Calculated properties

Ni3CoSi8 (space group Pmmm), +2.25% shear strain between [001] and [100] by DFT-LDA → ⟨dNN⟩ 2.292 Å, distance from silicon to the closest atom in its first coordination shell 2.281 Å
tetragonal germanium(IV) sulfide (space group I-42d), -1.5% biaxial strain in the (110) plane, other dimensions held by GGA-PBEsol → ⟨dNN⟩ 2.231 Å, distance from sulfur to the closest atom in its first coordination shell 2.231 Å, longest S bond length in the first coordination shell 2.232 Å
Fe2BSb (space group P2_1), +2.25% biaxial strain in the (001) plane, other dimensions held by GGA-PBE → ⟨dNN⟩ 2.176 Å, distance from iron to the closest atom in its first coordination shell 1.975 Å, longest Fe bond length in the first coordination shell 2.216 Å
In2Sc4YN7 (space group R3m), -3% biaxial strain in the (11-20) plane, other dimensions held by GGA-PBEsol → ⟨dNN⟩ 2.205 Å, distance from yttrium to the closest atom in its first coordination shell 2.284 Å, longest Y bond length in the first coordination shell 2.327 Å